First-principles data

Within r2SCAN, with a whole hole, Cs3KNa2Y2(O2)F10 (C2/c) (element: O, hole: whole) is found to have a first inflection point of the O K-edge with a full core hole of 531.6 eV, a position of the first O K-edge XANES peak (full core hole) of 531.9 eV, an absorption cross-section at the first O K-edge peak with a full core hole of 4.349 Mb and an O K-edge XAS energy at maximum intensity, E_max (FCH) of 531.9 eV.